DFT results

At the transition-state theory on ωB97M-V//PBE0-D3(BJ) level, the gas-phase reaction Mo(NMe2)6 + NH3 → Mo(NH2)(NMe2)5 + HNMe2 (remark: not checked against measurements; the barrier from the reactants' complex may be much higher) shows a log10 k$_{eff}$ (s⁻¹) per molecule at 100 Pa co-reactant pressure and 200 °C of -26.9, a log10 k$_{eff}$ (s⁻¹) per molecule at 100 Pa co-reactant pressure and 300 °C of -21.9 and a log10 k$_{eff}$ (s⁻¹) per molecule at 100 Pa co-reactant pressure and 400 °C of -18.3. According to ωB97M-V//ωB97X-D3(BJ), gaseous Ta(OEt)2 (name: diethoxotantalum) (remark: a ground state's spin is unsure) has a Ta 6s contribution to the orbital from which the electron is removed in vertical ionisation of 66 %, a Ta 5d contribution to the orbital from which the electron is removed in vertical ionisation of 32 % and a r$_{rms}$ of the orbital vacated on vertical ionisation of 1.8 Å. At the HISS level, O-vacancy defect in a-In-Ga-Zn-O of metal composition In:Ga:Zn = 1:1:2 (atomic) (162-atom cell, configuration 5) (remark: a learned potential made the glass; not checked against measurements) shows an E$_{m}$ (long-range, from the deepest site), q = +2 of 1.44 eV. At the r2SCAN+rVV10 with PBEsol's Born charges and ε∞ level, perovskite SrTiO3 with 2 Y for Sr and 1 Sr vacancy in 8 formula units (lowest arrangement found, stress-free, space group Pmm2, pseudocubic axes a ≤ b ≤ c, single domain at 0 K and fixed strain) (remark: this method missed its lab check; the cell is polar, so this may be a frozen ferroelectric's response; omits the quantum motion that keeps real SrTiO3 non-polar) shows a mean static dielectric constant ε$_{0}$ of 60.0, a static ε$_{r}$ (E ∥ a) of 76.2, a static permittivity ε$_{b}$ of 80.1 and a static ε$_{r}$ along c of 23.6. According to CCSD(T)//ωB97X-D3(BJ), the gas-phase dissociation HfH3 → HfH2 + H (remark: not checked against measurements) has a bond dissociation energy at 0 K of 3.13 eV. At the optB88-vdW//rev-vdW-DF2 level, the reaction CH2CH* → CH2C* + H* on Si-terminated Mo3Si(110) (remark: the same calculation in rev-vdW-DF2 missed its lab check) shows an intrinsic activation energy of the surface step, from the adsorbed reactant of 0.69 eV. At the r2SCAN level, the (221) twin boundary in MnP-type NiSi (remark: a lower structure may exist) shows a distance from the center of the largest interstitial hole to the nearest nucleus of 2.20 Å. At the transition-state theory on r2SCAN+rVV10 level, the reaction O-H* + HfCp2Me2 → O-Hf(C5H5)Me2* + CpH (HfCp2Me2 = bis(cyclopentadienyl)dimethylhafnium) at a full inhibitor layer of acetylacetone (enol) (bound by Hacac + OH* → C5H7O2* + H2O; 3.3 per nm²), less one molecule per cell, on non-crystalline HfO$_{2}$ with 6.7 surface OH groups per square nanometer (1.19 nm² surface unit cell, gas-phase pressure of 10 Pa) (remark: not checked against measurements; from a constrained structure, not a true saddle; one patch of a glass that a learned potential made; with estimated vibrations) shows a log10 of the frequency factor for reaction of the adsorbed molecule in s⁻¹ at 250 °C of 11.3 and a log10 of the forward rate constant from the adsorbed state (s⁻¹) at 250 °C of -28.3. At the ωB97M-V/SMD//B3LYP-D4 level, Si–O bond cleavage in SiF$_{3}$-OSiH$_{3}$ (SiO$_{2}$ cluster model) by HF with H$_{3}$PO$_{4}$ in aqueous solution (associative route in 1 M pre-associated etchant with 3 extra explicit solvent waters) (remark: this method missed its lab check) shows a Gibbs free energy of TS4 (Si–O cleavage and H transfer) relative to the separated reactants at 25 °C of 30.1 kJ/mol and a G$_{rel}$ of the product complex (25 °C, reference: infinitely separated reactants) of 19.4 kJ/mol. At the binary-encounter-Bethe (BEB) theory on Hartree-Fock orbitals with an ωB97M-V threshold level, gaseous α-terpinene (name: 1-isopropyl-4-methyl-1,3-cyclohexadiene) (remark: not checked against measurements) shows an electron kinetic energy at the ionisation cross-section peak (E$_{peak}$) of 74 eV. At the r2SCAN level, an H atom (of a hydroxyl; nearest O at 1.020 and 1.53 Å; its O has Zn at 2.00 Å (which has 4 O), In at 2.17 Å (6 O), In at 2.24 Å (6 O)) at interstitial H (charge +1; as a hydroxyl; nearest metals Zn at 2.3 Å, Zn at 2.4 Å, In at 2.4 Å, Zn at 2.4 Å and In at 2.8 Å) in amorphous ternary oxide containing indium and zinc in a mole ratio of 1 to 2 (remark: such values missed their lab check, which had only other elements; a learned potential made the glass) shows a ²H NMR quadrupolar coupling parameter C_Q of 0.148 MHz and a η$_{Q}$ of 0.05. According to r2SCAN, Mn_Nb at the (112) CTB in Nb [Im$\bar{3}$m, #229] (after shear displacement parallel to the boundary plane, starting from the ideal structure) (remark: not checked against measurements; the reference site may not be converged) has an E$_{seg}$ at the site nearest the fault plane, negative for binding of -0.082 eV.